Simulation summary

With HSE06 on r2SCAN+rVV10 geometries, we obtain for a free-standing θ-Al2O3(001) slab (C2/m) with 5 cation layers (indices based on a 11.8 × 2.9 × 5.6 Å unit cell, bare surfaces) (remark: not checked against measurements; the k-mesh can miss a band edge) an electron affinity (E_vac − bulk E_C), higher-E_vac face of 4.35 eV.
Calculations on a substitutional Na impurity in Zr in No. 194 with RPBE on r2SCAN geometries (remark: not checked against measurements) yield a heat of solution of Na from bulk sodium of 1.62 eV.